First-principles data

titanium gallium silicide TiGaSi [Cmcm, No. 63], under biaxial strain of +2.4% in the (001) plane
functional: r2SCAN
density of states N(E) averaged over approximately E_F ± 0.2 eV: 0.483 states/eV per atom
E_strain: 11.22 meV per atom
half-trace of the in-plane stress tensor (compression negative): 4.789 GPa